DFT results

SrMg2P2 (P-3m1) / r²SCAN / ΔE_f: -1.16 eV/atom
SbB3O6 (C2, #5) / GGA-PBE / ΔE_f: -2.11 eV/atom
RbAuBr3Cl (P-1, #2) / r2SCAN+rVV10 / ΔE_f: -0.94 eV/atom
TbCrO4 (terbium chromate(V)) (P21/c, #14) / r2SCAN+U / ΔE_f: -2.73 eV/atom
CuF3 (copper(III) fluoride) (R-3c, #167) / r2SCAN+rVV10 / ΔE_f: -1.70 eV/atom
Mg(OH)Cl (magnesium hydroxychloride) (P63mc, #186) / r2SCAN+D3 / ΔE_f: -2.05 eV/atom [measured: Mg(OH)Cl (phase not stated): formation enthalpy -799.6 kJ/mol (298 K)]
TlIrS2 (P63/mmc, #194) / r2SCAN+rVV10 / ΔE_f: -0.45 eV/atom
Cs2As4O7 (C2, #5) / r²SCAN / ΔE_f: -1.47 eV/atom